monoclinic Sc₂RhGa₂ (C2/m, No. 12) by r2SCAN => energy of formation -0.8 eV per atom
RbMgZnCl5 (C2/c) by r2SCAN+rVV10 => energy of formation -2.0 eV per atom
orthorhombic FeNiCu₂ (Pmm2, No. 25) by r2SCAN => energy of formation 0.0 eV per atom
Zr3Cu4Sn4 (Immm) by r2SCAN => energy of formation -0.3 eV per atom
monoclinic Rb₂Tl₂SnCl₆ (C2/m, No. 12) by r2SCAN+rVV10 => energy of formation -1.6 eV per atom
trigonal CaInPuBr₆ (P3̄1c, No. 163) by r2SCAN+U => energy of formation -1.8 eV per atom
hexagonal LiMg₂OsH₇ (P6₃/mmc, No. 194) by r2SCAN => energy of formation -0.4 eV per atom
Mg2NiSn (P63/mmc) by r2SCAN => energy of formation -0.2 eV per atom